Simulation summary

Crystal & Space group & Method & Shear elastic modulus [GPa] & Young's modulus [GPa] \\
\hline
Sr2Mn(OH)6 & P2_1/c, monoclinic & r2SCAN+U & 28 & 73 \\
L12 ThIn3 & - & r2SCAN meta-GGA & 36 & 92 \\
Sc5Se5S2 & C2/m, monoclinic & r2SCAN meta-GGA & 42 & 106 \\
YbSi2 (ytterbium disilicide) & P6/mmm, hexagonal & r2SCAN meta-GGA & 40 & 103 \\
Ca3PbTi4O12 & Pm, monoclinic & r2SCAN+rVV10 & 85 & 218 \\
ZnTeO4 & P2_1/c, monoclinic & r2SCAN+rVV10 & 83 & 210 \\
InGeSe & R-3m, rhombohedral & r2SCAN+rVV10 & 20 & 51 \\
NiGaMo2O8 & P1, triclinic & r2SCAN+U & 73 & 192 \\
Sr3Ni2O5 & Immm, orthorhombic & r2SCAN+U+rVV10 & 79 & 196 \\
Sc5Se4 & I4/m, tetragonal & r2SCAN meta-GGA & 26 & 68 \\
Li4Co3Ti3Nb2O16 & Cm, monoclinic & r2SCAN+U & 64 & 165 \\
Ce2BiN & P4/nmm & r2SCAN meta-GGA & 29 & 74 \\